When Mn3Fe2RuAs3 in Amm2 is calculated with r²SCAN (remark: doubtful: it includes the strain energy of another functional's geometry), the formation energy is -0.29 eV/atom.
When InGaSe3 in R3c is calculated with GGA-PBE, the formation energy is -0.42 eV/atom.
Measurements on HfO2 (phase not stated) find a density of 10.108 g/cm³ (X-ray diffraction). We ran GGA-PBEsol on o-HfO2 in #29 and found that its length of lattice vector a is 5.205 angstrom, its lattice parameter b is 4.998 angstrom, its c lattice constant is 5.021 angstrom, its mass density is 10.70 g cm⁻³, its nearest-neighbor distance averaged over all atoms is 2.054 angstrom and its average distance from Hf to its 7 nearest neighbors is 2.133 angstrom.
When the (10-10) facet of L11 NiCu in #166 (film 5.8 angstroms in thickness) is calculated with GGA-PBE (remark: doubtful), the spin polarisation of the electronic states near the Fermi level is -61.52 %.
We ran GGA-PBEsol on Mo2SSe3 in #156 and found that its calculated largest spacing between adjacent energy levels near the Fermi level is 0.621 eV and its calculated energy separation between the highest filled and lowest empty states is 0.621 eV.
When SnGeSi2C4 in Pm is calculated with GGA-PBEsol, the mixing enthalpy with respect to R3m SnSiC2 and R3m GeSiC2 is 19.53 meV/atom.
We ran GGA-PBEsol on Mg2Sn5GeO8 in #6 (remark: doubtful: the cell and its end members may not have kept one structure) and found that its mixing enthalpy with respect to P21/m MgSn3O4 and P21/m MgGe3O4 is 4.681 meV/atom.
When a neutral Mo interstitial in Ba2CaMoO6 in I4/m (30-atom cell) is calculated with r2SCAN+D3(BJ)-ATM, the total spin moment per cell is 0.000 μB and the largest atomic spin magnetic moment is 0.940 μB.
We ran PBE+D4 on a two-dimensional structure of BiSbTe3 in #10 (1 layer thick) and found that its calculated smallest direct gap is 0.974 eV.
We ran PET-OMat-S (machine-learned potential) on NaLiGaH2 in I4mm and found that its C44 is 19.38 GPa.
When the point defect Sb_Sn in SnGe2O6 in #15 (1 out of 4) is calculated with r²SCAN (remark: doubtful), the ΔE_sub is 2.24 eV.
We ran PET-OMat-S (machine-learned potential) on a neutral N vacancy (site 2 of 4) in HfTiN2 in P2/m (24-atom cell, from the pure elements) and found that its E_form is 3.19 eV.
When a two-dimensional structure of WSeTe in #58 (2 ML) is calculated with rev-vdW-DF2 (remark: doubtful), the me* is 0.53 m₀.
We ran GGA-PBEsol on a two-dimensional structure of BC31 and found that its length of lattice vector a is 9.885 angstrom and its distance between the outermost atomic planes is 0.000 angstrom.
We ran PW91 on the (110) facet of Fe2RhCo in #123 (film 4.1 angstroms in thickness) and found that its net spin moment is 2.19 μB/atom.
We ran PBE+D3(BJ) on a two-dimensional structure of MnGa2S4 in #160 (1 layer thick) and found that its cleaving energy is 0.50 J/m².